DFT results

Within HSE06, Ag2HgGeSe3Te (Cm) (at 3 GPa) is found to have a calculated lowest direct bandgap of 0.526 eV.
ZnO (F-43m) (+2.25% shear strain between [001] and [110]) was studied in r²SCAN, where its Tr(κ_L)/3 at 300 K equals 52.45 W/(m·K) and its orientation-averaged phonon thermal conductivity at 300 K for isotopically pure material equals 58.74 W/(m·K). When unstrained ZnO (hexagonal, P63mc) is measured, the thermal conductivity is 54 W/(m K) (300 K, mean over crystal axes).
Within HSE06, CoIr3Sb4Te4 (R3) (-2.4% biaxial strain in the (0001) plane) is found to have an a of 8.781 Å, a c of 11.20 Å, a mass per unit volume of 10.88 g cm⁻³, a mean nearest-neighbour (NN) spacing of 2.562 Å, a distance from tellurium to the closest atom in its first coordination shell of 2.551 Å and a maximum first-shell bond length around tellurium of 2.771 Å.
Hf4Ge4Se3S (I4mm) was studied in r²SCAN, where its volume per atom equals 18 A^3/atom.